Within DFT-PBE, v_Si⁰ (site 1 of 2) in monoclinic ordered Ge₀.₂₅Si₀.₇₅O₂ in C2/m, no. 12 (36-atom supercell) (remark: doubtful: the moment doesn't fit the electron count, so bands are partly filled on this k-mesh) is found to have a total spin magnetic moment of the cell of 3.482 μB and a largest local magnetic moment (spin contribution) of 0.471 μB.

V_Ge⁰ (site 3 of 7) in trigonal ordered Ge₀.₈₇₅Si₀.₁₂₅ in P3m1, no. 156 (32-atom supercell) was studied in DFT-PBEsol (remark: doubtful), where its total spin magnetic moment of the cell equals 0.318 μB and its largest local magnetic moment (spin contribution) equals 0.019 μB.

Se_S⁰ in rhombohedral ordered MnS₀.₅Se₀.₅ in R3̄m, no. 166 (28-atom supercell) was studied in DFT-PBEsol, where its total spin magnetic moment of the cell equals 0.000 μB and its largest local magnetic moment (spin contribution) equals 4.007 μB.

Within mBJ, In substituting for Si in Mg2SiGeO6 in R3 (1 in 4) is found to have a total spin magnetic moment of the cell of 1 μB and a largest local magnetic moment (spin contribution) of 0.120 μB.

Within AM05, v_Na⁰ in ilmenite-type NaNbO₃ (40-atom supercell) is found to have a total spin magnetic moment of the cell of 1 μB and a largest local magnetic moment (spin contribution) of 0.102 μB.

Cu_Zn (site 1 of 2) in trigonal MgZn₂O₃ in P3m1, no. 156 (1/8 substitution) was studied in DFT-r2SCAN, where its total spin magnetic moment of the cell equals 1 μB and its largest local magnetic moment (spin contribution) equals 0.616 μB.

Hg substituting for In (site 2 of 2) in Sc2In2AlGaN6 in Pmm2 (1 in 4) was studied in RPBE (remark: doubtful: the moment doesn't fit the electron count, so bands are partly filled on this k-mesh), where its total spin magnetic moment of the cell equals 0.563 μB and its largest local magnetic moment (spin contribution) equals 0.066 μB.

Mg substituting for Al in GaAlN2 in Pmc21 (1 in 8) was studied in DFT-PBE (remark: doubtful: the moment doesn't fit the electron count, so bands are partly filled on this k-mesh), where its total spin magnetic moment of the cell equals 0.610 μB and its largest local magnetic moment (spin contribution) equals 0.056 μB.

Within PBE0, Na_Ba in tetragonal BaO₂ in I4/mmm, no. 139 (1/8 substitution) (remark: doubtful) is found to have a total spin magnetic moment of the cell of 0.000 μB and a largest local magnetic moment (spin contribution) of 0.002 μB.

Mg_V⁰ in monoclinic MgV₂O₆ in C2/m, no. 12 (27-atom supercell) was studied in BLYP, where its total spin magnetic moment of the cell equals 1 μB and its largest local magnetic moment (spin contribution) equals 0.899 μB.

Within mBJ, v_I⁰ (site 1 of 3) in orthorhombic NaAlI₄ in Pnma, no. 62 (24-atom supercell) is found to have a total spin magnetic moment of the cell of 1 μB and a largest local magnetic moment (spin contribution) of 0.193 μB.

Within vdW-DF-cx, a neutral Y-on-K antisite in KYOS in Pmm2 (32-atom cell) is found to have a total spin magnetic moment of the cell of 0.000 μB and a largest local magnetic moment (spin contribution) of 0.000 μB.

Within DFT (LDA), Hᵢ⁰ in 2H-MoSe₂ in P6₃/mmc, no. 194 (24-atom supercell) (remark: doubtful) is found to have a total spin magnetic moment of the cell of 0.000 μB and a largest local magnetic moment (spin contribution) of 0.000 μB.

Within DFT-PBEsol, Cu substituting for Pb in PbF2 in Immm (under +1.6% of biaxial strain in the (110) plane, 1 in 8) (remark: doubtful) is found to have a total spin magnetic moment of the cell of 1 μB.

Within DFT-PBE, a neutral Si vacancy (site 14 of 15) in GeSi15 in Cm (48-atom cell) (remark: doubtful) is found to have a total spin magnetic moment of the cell of 0.495 μB and a largest local magnetic moment (spin contribution) of 0.400 μB.

A neutral Li interstitial in rutile VO2 in P42/mnm (24-atom cell) was studied in DFT-HSE06, where its total spin magnetic moment of the cell equals 9 μB and its largest local magnetic moment (spin contribution) equals 0.963 μB.

Bi substituting for Mo in WMoS4 in P-6m2 (1 in 4) was studied in DFT-PBE (remark: doubtful), where its total spin magnetic moment of the cell equals 0.000 μB and its largest local magnetic moment (spin contribution) equals 0.000 μB.

Ge substituting for In in InGa3S6 in R3 (1 in 4) was studied in DFT-PBEsol (remark: doubtful), where its total spin magnetic moment of the cell equals 0.000 μB and its largest local magnetic moment (spin contribution) equals 0.000 μB.

V_O⁰ (next to 1 Ti) in orthorhombic Ba₂TiSnO₆ in Amm2, no. 38 (30-atom supercell) was studied in DFT-PBE (remark: doubtful: the moment doesn't fit the electron count, so bands are partly filled on this k-mesh), where its total spin magnetic moment of the cell equals 0.974 μB and its largest local magnetic moment (spin contribution) equals 0.392 μB.

Ga substituting for Si in 2H-SiC in P63mc (1 in 18) was studied in DFT-PBEsol (remark: doubtful), where its total spin magnetic moment of the cell equals 0.115 μB and its largest local magnetic moment (spin contribution) equals 0.009 μB.

Within DFT-PBE, S substituting for Cl in hexagonal LaCl3 in P63/m (1 in 18) is found to have a total spin magnetic moment of the cell of 0.999 μB and a largest local magnetic moment (spin contribution) of 0.480 μB.

Within RPBE, In_Si (site 1 of 7) in rhombohedral ordered Ge₀.₁₂₅Si₀.₈₇₅ in R3m, no. 160 (1/28 substitution) (remark: doubtful: the moment doesn't fit the electron count, so bands are partly filled on this k-mesh) is found to have a total spin magnetic moment of the cell of 0.555 μB and a largest local magnetic moment (spin contribution) of 0.040 μB.

Within PBE+D3(BJ), v_Cd⁰ in rhombohedral CdCl₂ in R3̄m, no. 166 (48-atom supercell) is found to have a total spin magnetic moment of the cell of 2 μB and a largest local magnetic moment (spin contribution) of 0.172 μB.

In_Cd in trigonal ordered Cd₀.₂₅Zn₀.₇₅S in P3m1, no. 156 (1/4 substitution) was studied in WC (remark: doubtful: the moment doesn't fit the electron count, so bands are partly filled on this k-mesh), where its total spin magnetic moment of the cell equals 0.563 μB and its largest local magnetic moment (spin contribution) equals 0.181 μB.